Simulation summary

According to LAK, Cd5S4Se (R3m, no. 160) (+1% (0001) biaxial strain) has a hole mass (harmonic mean over directions) of 0.461 m_e. According to r2SCAN, FrCrTe2 (R-3m, no. 166) (remark: doubtful) has a hole mass (harmonic mean over directions) of 0.419 m_e.